Computed values

hexagonal Sn2Se in P63/mmc by PET-MAD-S 1.6 (machine-learned potential) => volume 26.7 A^3/atom
Li2HPS4 in P1, -2% uniaxial strain along [100] by r2SCAN => volume 18.8 A^3/atom